First-principles data

r2SCAN meta-GGA run on YTa2N4 (Cmcm) finished: minimum coincidence cell area on a diamond(001) substrate for lattice mismatch up to 2% = 127 Å², ε_misfit (best simple match on diamond(001)) = 14.3 %
r2SCAN meta-GGA run on Mg5Ta3N8 (R-3m) finished: minimum coincidence cell area on a diamond(001) substrate for lattice mismatch up to 2% = 184 Å², ε_misfit (best simple match on diamond(001)) = 18.2 %